With r2SCAN+rVV10, we obtain for the reaction In-O + HF → In-F + H-O of one molecule with one In-O bond in amorphous InGaZnO4 (at one 2.2 Å bond picked for a low transition state, with the attacked In bonded to 5 O, and the leaving O to 2 Zn and 2 In at angles of 103°, 104° and 105° to the bond, before the molecule comes) (remark: a learned potential made the glass) a Bader charge on In at the site of attack of 1.90 e and a Bader charge on the leaving O atom of -1.26 e.